Li solute atom at the [001] symmetric tilt Σ5 (310) grain boundary in face-centred cubic Cu, solute on the roomiest Cu site, 0.81 nm² of boundary per solute atom by r2SCAN (remark: this method missed its lab check) => segregation energy relative to a substitutional site in bulk Cu (negative = favorable segregation) -0.47 eV